Formula & Space group & System & Method & Ionization potential [eV] \\
\hline
AgTaO3 & P4/mbm & (101) surface, 6.4 Å film & DFT-r2SCAN & 6.38 \\